Computed values

- Rh(111) (clean surface), ordered monolayer of the phosphonic acid C12H27O3P (R-PO(OH)2 → RPO3* + H2, R = dodecyl), 3.22 molecules/nm², 1 per cell: BEEF-vdW on rev-vdW-DF2 geometries (remark: not checked against measurements) energy of reaction per attached molecule starting from the unfunctionalised substrate and the gas (negative if downhill) -1.02 eV, work function of the unfunctionalized surface 5.37 eV
- clean (110) facet of RuAl, ordered monolayer of the thiol C11H22S (R-SH → RS* + ½ H2, R = undec-10-enyl), 3.99 molecules/nm², 1 per cell: rev-vdW-DF2 (remark: not checked against measurements; r2SCAN+rVV10's magnetism here may be an artefact) energy of reaction per attached molecule starting from the unfunctionalised substrate and the gas (negative if downhill) -3.01 eV, areal reaction energy ΔE/A (uncoated surface and gas as reference, ΔE < 0 favorable) -12.0 eV/nm², work function of the unfunctionalized surface 4.97 eV
- Au(111) (clean surface), ordered monolayer of the phosphonic acid C10H6F17O3P (R-PO(OH)2 → RPO3* + H2, R = 1H,1H,2H,2H-perfluorodecyl), 3.43 molecules/nm², 1 per cell: r²SCAN+rVV10 on rev-vdW-DF2 geometries (remark: not checked against measurements; without the herringbone reconstruction) energy of reaction per attached molecule starting from the unfunctionalised substrate and the gas (negative if downhill) 0.29 eV, work function of the unfunctionalized surface 5.28 eV
- Ni(111) (clean surface), ordered monolayer of the phosphonic acid C12H27O3P (R-PO(OH)2 → RPO3* + H2, R = dodecyl), 3.85 molecules/nm², 1 per cell: r²SCAN+rVV10 on rev-vdW-DF2 geometries (remark: not checked against measurements) energy of reaction per attached molecule starting from the unfunctionalised substrate and the gas (negative if downhill) -1.80 eV, work function of the unfunctionalized surface 5.00 eV
- clean (100) facet of MgO, ordered monolayer of the carboxylic acid C13H26O2 (R-COOH → RCOO* + H*, R = dodecyl, H* on a surface anion), 3.25 molecules/nm², 2 per cell: rev-vdW-DF2 (remark: not checked against measurements) energy of reaction per attached molecule starting from the unfunctionalised substrate and the gas (negative if downhill) -2.28 eV, areal reaction energy ΔE/A (uncoated surface and gas as reference, ΔE < 0 favorable) -7.4 eV/nm²
- clean wz-ZnO(101̄0) surface, ordered monolayer of the carboxylic acid C7HF5O2 (R-COOH → RCOO* + H*, R = pentafluorophenyl, H* on a surface anion), 3.98 molecules/nm², 2 per cell: optB88-vdW on rev-vdW-DF2 geometries (remark: not checked against measurements) energy of reaction per attached molecule starting from the unfunctionalised substrate and the gas (negative if downhill) -2.84 eV
- bare Cu(110), ordered monolayer of the thiol C8H18S (R-SH → RS* + ½ H2, R = octyl), 5.58 molecules per nm², 1 per cell: r²SCAN+rVV10 on rev-vdW-DF2 geometries (remark: not checked against measurements; without the metal adatoms that real thiolates bind; a thicker slab binds a little more weakly) energy of reaction per attached molecule starting from the unfunctionalised substrate and the gas (negative if downhill) -2.33 eV
- clean (101̄0) facet of GaN, ordered monolayer of the phosphonic acid C8H19O3P (R-PO(OH)2 → RPO3H* + H*, R = octyl, H* on a surface anion), 3.04 molecules/nm², 1 per cell: r²SCAN+rVV10 on rev-vdW-DF2 geometries (remark: not checked against measurements; protons moved, so the layer isn't quite the equation's product) energy of reaction per attached molecule starting from the unfunctionalised substrate and the gas (negative if downhill) -6.14 eV
- bare (11̄02)-oriented α-Al₂O₃ substrate, ordered monolayer of the phosphonic acid C10H6F17O3P (R-PO(OH)2 → RPO3H* + H*, R = 1H,1H,2H,2H-perfluorodecyl, H* on a surface anion), 3.08 molecules/nm², 3 per cell: r²SCAN+rVV10 on rev-vdW-DF2 geometries (remark: not checked against measurements; protons moved, so the layer isn't quite the equation's product) energy of reaction per attached molecule starting from the unfunctionalised substrate and the gas (negative if downhill) -5.12 eV
- bare Ag(111), ordered monolayer of the thiol C11H25NS (R-SH → RS* + ½ H2, R = 11-aminoundecyl), 3.97 molecules per nm², 2 per cell: BEEF-vdW on rev-vdW-DF2 geometries (remark: not checked against measurements; without the metal adatoms that real thiolates bind) energy of reaction per attached molecule starting from the unfunctionalised substrate and the gas (negative if downhill) -1.05 eV
- Co(0001) (clean surface), ordered monolayer of the phosphonic acid C11H26NO3P (R-PO(OH)2 → RPO3H* + ½ H2, R = 11-aminoundecyl), 3.81 molecules/nm², 1 per cell: optB88-vdW on rev-vdW-DF2 geometries (remark: not checked against measurements) energy of reaction per attached molecule starting from the unfunctionalised substrate and the gas (negative if downhill) -3.07 eV
- unmodified ZrO₂(001) in the monoclinic phase, ordered monolayer of the alcohol C10H5F17O (R-OH → RO* + H*, R = 1H,1H,2H,2H-perfluorodecyl, H* on a surface anion), 3.73 molecules/nm², 1 per cell: rev-vdW-DF2 (remark: not checked against measurements; the surface may rebuild to a lower form) energy of reaction per attached molecule starting from the unfunctionalised substrate and the gas (negative if downhill) -2.52 eV, areal reaction energy ΔE/A (uncoated surface and gas as reference, ΔE < 0 favorable) -9.4 eV/nm²
- Ir(111) (clean surface), ordered monolayer of the sulfonic acid C4H10O3S (R-SO3H → RSO3* + ½ H2, R = butyl), 5.24 molecules/nm², 1 per cell: r²SCAN+rVV10 on rev-vdW-DF2 geometries (remark: not checked against measurements; a thicker slab probably binds a little more strongly) energy of reaction per attached molecule starting from the unfunctionalised substrate and the gas (negative if downhill) -1.42 eV
- bare rutile TiO2(110), ordered monolayer of C6H6O (R-OH → RO* + H*, R = phenyl, H* on a surface anion), 5.23 molecules per nm², 2 per cell: r²SCAN+rVV10 on rev-vdW-DF2 geometries (remark: not checked against measurements; sensitive to the slab's thickness; not every molecule is bonded to the surface; protons moved, so the layer isn't quite the equation's product) energy of reaction per attached molecule starting from the unfunctionalised substrate and the gas (negative if downhill) -1.21 eV
- bare tetragonal SrTiO3(001), TiO2-ended, ordered monolayer of the carboxylic acid C11H5F17O2 (R-COOH → RCOO* + H*, R = 1H,1H,2H,2H-perfluorodecyl, H* on a surface anion), 1.65 molecules per nm², 1 per cell: r²SCAN+rVV10 on rev-vdW-DF2 geometries (remark: not checked against measurements) energy of reaction per attached molecule starting from the unfunctionalised substrate and the gas (negative if downhill) -3.49 eV
- clean (100) facet of TiN, ordered monolayer of the carboxylic acid C12H24O3 (R-COOH → RCOO* + ½ H2, R = 11-hydroxyundecyl), 3.2 molecules/nm², 2 per cell: rev-vdW-DF2 (remark: not checked against measurements) energy of reaction per attached molecule starting from the unfunctionalised substrate and the gas (negative if downhill) -3.18 eV, areal reaction energy ΔE/A (uncoated surface and gas as reference, ΔE < 0 favorable) -10.2 eV/nm², work function of the unfunctionalized surface 3.18 eV
- bare Ta(110), ordered monolayer of the alkyne C20H38 (R-C≡CH → RCC* + ½ H2, R = octadecyl), 3.72 molecules per nm², 2 per cell: optB88-vdW on rev-vdW-DF2 geometries (remark: not checked against measurements) energy of reaction per attached molecule starting from the unfunctionalised substrate and the gas (negative if downhill) -5.83 eV
- uncovered (0001) surface of the hexagonal phase of La₂O₃, ordered monolayer of the alcohol C4H10O (R-OH → RO* + H*, R = butyl, H* on a surface anion), 3.74 molecules/nm², 2 per cell: BEEF-vdW on rev-vdW-DF2 geometries (remark: not checked against measurements; includes a rearrangement of the surface) energy of reaction per attached molecule starting from the unfunctionalised substrate and the gas (negative if downhill) -1.07 eV
- clean (101̄0) facet of AlN, ordered monolayer of the phosphonic acid C6H6F9O3P (R-PO(OH)2 → RPO3H* + H*, R = 1H,1H,2H,2H-perfluorohexyl, H* on a surface anion), 2.59 molecules/nm², 2 per cell: r²SCAN+rVV10 on rev-vdW-DF2 geometries (remark: not checked against measurements; protons moved, so the layer isn't quite the equation's product) energy of reaction per attached molecule starting from the unfunctionalised substrate and the gas (negative if downhill) -7.33 eV
- Al(111) (clean surface), ordered monolayer of the thiol C12H23F3S (R-SH → RS* + ½ H2, R = 12,12,12-trifluorododecyl), 4.15 molecules/nm², 2 per cell: optB88-vdW on rev-vdW-DF2 geometries (remark: not checked against measurements; a thicker slab binds a little more weakly) energy of reaction per attached molecule starting from the unfunctionalised substrate and the gas (negative if downhill) -2.64 eV
- α-quartz SiO2(0001) with 9.7 geminal silanols per nm², ordered monolayer of the silanetriol C11H27NO3Si (O-H* + R-Si(OH)3 → O-Si(OH)2R* + H2O, R = 11-aminoundecyl), 4.87 molecules per nm², 1 per cell: optB88-vdW on rev-vdW-DF2 geometries (remark: not checked against measurements; the silanes aren't cross-linked; includes a rearrangement of the surface) energy of reaction per attached molecule starting from the unfunctionalised substrate and the gas (negative if downhill) -1.90 eV
- bare NiAl(110), ordered monolayer of the phosphonic acid C10H6F17O3P (R-PO(OH)2 → RPO3* + H2, R = 1H,1H,2H,2H-perfluorodecyl), 3.46 molecules per nm², 2 per cell: optB88-vdW on rev-vdW-DF2 geometries (remark: not checked against measurements) energy of reaction per attached molecule starting from the unfunctionalised substrate and the gas (negative if downhill) -3.57 eV
- hydroxylated monoclinic HfO2(001), with 7.6 bridging OH per nm², ordered monolayer of the silanetriol C8H20O3Si (O-H* + R-Si(OH)3 → O-Si(OH)2R* + H2O, R = octyl), 3.79 molecules per nm², 1 per cell: optB88-vdW on rev-vdW-DF2 geometries (remark: not checked against measurements; the silanes aren't cross-linked) energy of reaction per attached molecule starting from the unfunctionalised substrate and the gas (negative if downhill) -2.03 eV
- Nb(110) (clean surface), ordered monolayer of the carboxylic acid C7H6O2 (R-COOH → RCOO* + ½ H2, R = phenyl), 4.34 molecules/nm², 2 per cell: optB88-vdW on rev-vdW-DF2 geometries (remark: not checked against measurements; a carboxylate has bent over, and binds through its carbon too) energy of reaction per attached molecule starting from the unfunctionalised substrate and the gas (negative if downhill) -3.58 eV